Calculated properties

* molybdenum (space group Im-3m, no. 229), ordered alloy formed by replacing 1 out of every 16 Mo atoms with Y, charge-neutral Mo15Y cell with Pm-3m symmetry, uniaxial tensile loading along [100], all other stress components relaxed to zero: r2SCAN lateral strain in the [010] direction at 1% elongation -0.2 %, lateral strain in the [010] direction at 2.5% elongation -0.6 %, lateral strain in the [010] direction at 5% elongation -1.2 %, lateral strain in the [010] direction at 7.5% elongation -1.8 %, lateral strain in the [010] direction at 10% elongation -2.5 %, lateral strain in the [010] direction at 12.5% elongation -3.2 %
* (In, Nb) co-doped SrHfO3 perovskite (1 In and 1 Nb on Hf sites per 8 f.u.), lowest-energy configuration located, stress-free, space-group symmetry P-1, apc ≤ bpc ≤ cpc, clamped single domain at 0 K: PBEsol (remark: not checked against measurements) effective k value along a over ±1 MV/cm 38.9, induced polarization along the a axis at E = 1 MV/cm 3.36 μC/cm2, capacitive energy density at an a-axis electric field of 1 MV/cm 1.66 J/cm³
* clean GaAs(110) surface, etch step *Ga + *AsH2 + HF(g) → *Ga-F + AsH3(g) (HF turning AsH2 into AsH3; once the site has reacted with 2 HF), computational cell spanning 1.35 nm² in the surface plane: r2SCAN+rVV10 (remark: not checked against measurements) E_act (adsorbed reactants → TS) 0.08 eV, energy of the transition state with respect to the infinitely separated reactants -0.41 eV, transition-state energy relative to the adsorbed products 0.43 eV
* reaction [WO3(C6H4O2)(H2O)]²⁻ + C6H6O2 ⇌ [WO2(C6H4O2)2]²⁻ + 2 H2O in aqueous solution, ligand, in any protonation state: catecholate: ωB97M-V/C-PCM//B3LYP-D4 with no outer waters (remark: not checked against measurements, and ωB97M-V/SMD's mean absolute error on binding constants is 9.3 log units) log K at 25 °C 11.2
* 7.5 S/nm² adsorbed on the initially bare 4H-SiC (11-20) surface, simulation cell with a 1.07 nm² cross-section parallel to the surface: rev-vdW-DF2//r2SCAN+rVV10 (remark: r2SCAN+rVV10 missed its lab check on level shifts) ΔV_vac relative to the unmodified surface, referenced to the bulk-like potential in the slab interior 0.21 eV
* monoclinic HfO2(-111) hydroxylated to 2.3 terminal OH/nm² and 2.3 bridging OH/nm², reaction O-H* + BCl3 → O-BCl2* + HCl (first ligand exchange), calculated in a cell of 1.31 square nanometers: r2SCAN+rVV10 newly formed B–O bond distance in the final state 1.29 Å
* wurtzite aluminium nitride, Pd-on-Al substitution, charge +1, spin 1, about C3v symmetry, nucleus: N with 3 Al at 1.88 to 1.91 Å and 1 Pd at 2.04 Å, 2.04 Å from the atom with the most spin, mean of 3 alike: HSE06 p-orbital spin population in the atom's PAW sphere 0.225 electrons
* the reaction CHCHCHC* → CHCHCH* + C* on Rh(100): harmonic transition-state theory on r2SCAN+rVV10//rev-vdW-DF2 (remark: the same calculation in rev-vdW-DF2 missed its lab check on barriers) log₁₀ of the forward rate constant kf (s⁻¹) at 200 °C 6.3, log₁₀ of the forward rate constant kf (s⁻¹) at 300 °C 7.5, log₁₀ of the forward rate constant kf (s⁻¹) at 400 °C 8.3, base-10 logarithm of the per-site reverse rate constant in s⁻¹ at 300 °C and unit coverages 0.7
* the reaction CH2C* → CH2* + C* on Ir(100): optB88-vdW//rev-vdW-DF2 (remark: the same calculation in rev-vdW-DF2 missed its lab check) forward activation barrier from the adsorbed reactant 1.45 eV
* Cl at the Σ11 (113)[1-10] symmetric tilt grain boundary in bcc W, substituting on the most open W site, one solute atom per 1.00 nm²: r2SCAN (remark: this method missed its lab check; the solute relaxes over 1 Å off that site) solute binding energy relative to a substitutional site in bulk W, negative if bound -2.35 eV
* hexagonal 2H-MoS2 (P63/mmc) with S sites 1% occupied by Sb (3.7×10²⁰ dopants/cm³), bulk layered host at its undoped r2SCAN+rVV10 lattice constants, regularly spaced neutral dopants, without spin-orbit effects: TASK on r2SCAN+rVV10 geometries (remark: the same calculation in HSE06 missed its lab check) hole optical effective mass (undoped host, same hole concentration, jellium background) 0.753 m0, unscreened plasma energy Ep of the host crystal with the same hole density compensated by jellium instead of dopant ions 0.822 eV
* GaN(10-10) passivated with one NH2 group on every outermost Ga and one H atom on every outermost N, band of the free N-H stretch of hydrogen-bonded NH2 bonded to Ga (one mode per cell) at the reacting site after the step N-H* + HfCl4 → N-HfCl3* + HCl, cell covering 1.0 square nanometres: rev-vdW-DF2 (remark: the product may have lower forms) harmonic vibrational wavenumber ν̃ 3404 cm^-1
* anatase TiO2 co-doped with 3 V and 1 Li on Ti sites per 16 formula units, lowest-energy config. found, stress = 0, SG P1, ideal anatase axes, a ≤ b, single domain, const. strain, T = 0 K: PBEsol (remark: the same calculation in r2SCAN+rVV10 missed its lab check; the cell is polar, so this may be a frozen ferroelectric's response) effective dielectric constant along the b axis over a ±1 MV/cm field range 67.1, induced polarization along b at 1 MV/cm (stiffer sense) 5.78 μC/cm2, b-axis energy storage density (ESD) at 1 MV/cm in the stiffer sense 2.71 J/cm³, change in polarization on applying 1 MV/cm along the softer of the ±b directions 5.94 μC/cm2, stored energy density U under an electric field of 1 MV/cm in the more polarizable sense along b 2.71 J/cm³
* HfAl2O5 glass, reaction Al-O + H2 → Al-H + H-O of one molecule with one Al-O bond, local environment of one typical 1.79 Å bond: 4 O around the attacked Al, 2 Al and 2 Hf around the departing O, with angles of 107°, 109° and 110° to the bond at the latter: r2SCAN+rVV10 (remark: a learned potential made the glass) calculated band gap at Γ of the host cell before the molecule is added 4.47 eV, calculated zone-center band gap of the supercell with the intact molecule next to the reaction site 4.44 eV
* Si4O5N2 glass, reaction Si-O + H2 → Si-H + H-O of one molecule with one Si-O bond, bond with the minimum transition-state energy among those sampled: r2SCAN+rVV10 (remark: barely checked against measurements; a learned potential made the glass; probably about 0.2 eV too low, to judge by coupled cluster on molecules) energy barrier relative to the most stable pre-reaction complex at the bond 0.82 eV
* TiSi2 (space group Cmcm), Ge on Ti's site: PBEsol on r2SCAN geometries (remark: not checked against measurements) Ge impurity formation energy, referenced to bulk Ge and bulk Ti 4.85 eV
* reaction Ru(CH2CHCH2)2(cod)* → Ru(CH2CHCH2)(CH2CHCH)(cod)* + H* on Ru(0001) precovered with 7.5 CO per nm², 1.59 nm² cell, cod: 1,5-cyclooctadiene: rev-vdW-DF2 (remark: this method missed its lab check on clean surfaces' barriers) forward activation barrier from the adsorbed reactant 0.61 eV
* isolated slab with 6 metal-atom layers built from bulk P42/nmc Hf0.5Zr0.5O2 in the (101) orientation, indexing cell 3.6 × 3.6 × 5.2 Å, Hf–Zr alternating-plane order, bare faces, 1 Ca-for-Hf and 1 O vacancy per 45 Å² cell, dopants in the surface cation layer: one-shot HSE06 on r2SCAN+rVV10 orbitals and geometries (remark: not checked against measurements; the doped film is only metastable; the k-mesh can miss a band edge) vacuum level on the side nearer the dopants minus the valence band edge energy 7.26 eV, ionization energy at the surface far from the dopants 7.76 eV, EEA at the dopant-side face 1.75 eV, surface electron affinity on the side of the slab furthest from the dopant atoms 2.25 eV, calculated Eg (counting any surface states) 5.50 eV
* bare (111)-oriented copper surface, C atom (in C2H6N; bonded to 3 H and N; one of 2 alike) of the adsorbed product of the step Ta(NMe2)5 → Ta(NMe2)4* + NMe2*, at a coverage of 1.14/nm²: RPBE ΔSCF on r2SCAN+rVV10 geometries (remark: its lab check passed, but had no case like this; the product may have lower forms; the hole is probably overscreened in this small cell) C 1s core-level binding energy relative to EF (calibrated against one experimental peak) 285.31 eV
* hafnium zirconate (space group Pc, no. 7), pair made of a W-on-Hf substitution and an Al-on-Zr substitution, polar orthorhombic phase, Hf and Zr in alternate (001) planes, charge -1, spin 1, about C1 symmetry, nucleus: Zr with 7 O at 2.04 to 2.28 Å, 3.46 Å from the atom with the most spin: DD-PBE0 on HSE06 geometries Voronoi spin population of the atom 0.005 electrons
* rutile TiO2 with 1 La for Ti and 1 P for Ti in 16 formula units, lowest arrangement found, stress-free, space group P1, the ideal rutile cell's axes a ≤ b: LDA (remark: the same calculation in PBEsol on the r2SCAN+rVV10 structure missed its lab check; the rutile cell is partly reconstructed; the rutile cell can't hold a distortion that may lower it) ion-clamped dielectric constant in the a direction 6.39, ion-clamped dielectric constant along b 6.56, high-frequency relative permittivity parallel to the c axis 7.25
* ditungsten nitride (space group I41/amd, no. 141), freestanding 0.39 nm thick membrane with (001) surface orientation, made, 6 atomic layers, both faces W-terminated and cut 0.14 Å above the next N layer, T = 300 K, current along the more conductive in-plane <100> axis: PBEsol on rescaled r2SCAN geometries (remark: not checked against measurements) ballistic Landauer conductance per unit width at μ − EF = -0.2 eV 3.30 G₀/nm, ballistic Landauer conductance per unit width at μ − EF = -0.1 eV 3.50 G₀/nm, ballistic Landauer conductance per unit width at μ − EF = +0.1 eV 5.76 G₀/nm, ballistic Landauer conductance per unit width at μ − EF = +0.2 eV 6.06 G₀/nm
* substoichiometric polar Pca2_1 HfO2 with uncompensated oxygen vacancies occupying 3.12% of the O sublattice, sharing the in-plane lattice of the polar phase's (001) film at +2% biaxial strain, in the orientation where its own energy is lowest, Hf32O62 computational cell: LDA (remark: not checked against measurements) short lattice constant of the pseudocubic cell 4.901 Å, median of the three pseudocubic lattice parameters 5.073 Å, longest pseudocubic axis 5.286 Å
* adsorbate-free Ge-terminated Si(001) surface with 2×1 periodicity, reaction Al (second layer) + Ge (top layer) → Al (top layer) + Ge (second layer) (direct exchange between the top two layers; the two bonded atoms swap places directly, with no adatom or vacancy to help), cell cross-section 2.36 nm² parallel to the surface: rev-vdW-DF2//r2SCAN+rVV10 (remark: not checked against measurements; the reference surface relaxed to a lower form) reaction energy to the product, at the best site found -0.30 eV